Computed values

crystal, space group, system, functional, result
AlZnRhNi, #160, -, r²SCAN, volume 12.5 Å³ per atom
K2NiPtF6, P4/m, transition: Néel, "PBE linear response, mean field", mean-field Néel temperature by linear response 760 K
ordered Cs₀.₅Li₁.₅Te, #164, -, G0W0 from r²SCAN (with r²SCAN's spin-orbit coupling added), theoretical least direct gap by G0W0 with spin-orbit coupling 3.80 eV; theoretical excess of the least direct gap over the band gap by G0W0 with spin-orbit coupling 0.00 eV
AlB2-type BaGa2, P6/mmm, -, GGA-PBE, volume 29.5 Å³ per atom